{"compound": "LaYO2(O2)", "space_group": "Cm", "method": "DFT (r2SCAN)", "phononic thermal conductivity κ_ph parallel to the crystallographic a axis at 300 K from the BTE at the r2SCAN level [W/m·K]": 9.18, "BTE-calculated b-direction phonon thermal conductivity κ_ph at 300 K in r2SCAN [W/m·K]": 9.16, "lattice thermal conductivity along the c axis at 300 K (BTE, r2SCAN) [W/m·K]": 6.92, "phonon MFP at 50% of cumulative κ_L at 300 K from the Boltzmann transport equation with r2SCAN [nm]": 33.1, "isotropic average of the lattice thermal conductivity tensor at 300 K without isotopic disorder (phonon Boltzmann equation, r2SCAN meta-GGA) [W/m·K]": 8.47, "relative weight of four-phonon processes in the scattering of heat-conducting phonons at 300 K (r2SCAN Boltzmann transport) [%]": 4.8}
{"compound": "ScHfCAs", "space_group": "P63mc", "method": "hybrid DFT (HSE06)", "theoretical band-gap energy [eV]": 0.00}